| Formula | Space group | Case | Theory | Result |
|---|---|---|---|---|
| Cu4O3 | No. 141 | C on the O site (site 1 of 2), 1 in 12 | r2SCAN | D(E) averaged from about 0.4 eV below to about 0.4 eV above EF 0.158 states/eV per atom; spin polarization near the Fermi level -22.91 %; cell spin magnetic moment 3.99 Bohr magnetons; largest local spin magnetic moment μ_spin 0.595 Bohr magnetons |
| NbNiSn | No. 216 | neutral missing Nb atom, 24-atom cell | PBEsol | D(E) averaged from about 0.4 eV below to about 0.4 eV above EF 0.727 states/eV per atom |
| AlB2-type B2Nb | No. 191 | N on the B site, 1 in 16 | r2SCAN+D3(BJ) | D(E) averaged from about 0.4 eV below to about 0.4 eV above EF 0.352 states/eV per atom |
| C2N5Nb6Ta | No. 187 | O on the N site (site 1 of 3), 6.67% O | r2SCAN | D(E) averaged from about 0.4 eV below to about 0.4 eV above EF 0.329 states/eV per atom |